Simulation summary

crystal	case	method	remark	stockholder (Hirshfeld) charge on Ge [e]	integrated spin density on the Ge atom (Hirshfeld partitioning)
gaseous Ge(NH2)(dmamp)⁻	doublet, rearranged, anion of: amido(1-dimethylamino-2-methyl-2-propoxo)germanium	ωB97X-D3(BJ)	the ion is at best metastable	-0.20	0.79